With r2SCANh, we obtain for Ba<sub>8</sub>N<sub>8</sub>O<sub>16</sub>Ta<sub>7</sub>W (P4mm) a volume per atom of 14.1 Å³/atom.
Calculations on Lu3Pd2Ga9 (Immm) with r2SCAN+rVV10 yield a crystal elongation from the Wulff construction of 1.04, a flatness of the equilibrium crystal habit of 1, a relative area of the most exposed facet family in the Wulff construction of 28 %, an average surface energy γ<sub>avg</sub> of the Wulff particle of 1.346 J/m^2, a formation energy ΔE<sub>f</sub> for a 5 nm crystallite of -0.481 eV per atom and a particle sphericity from the Wulff construction of 0.96.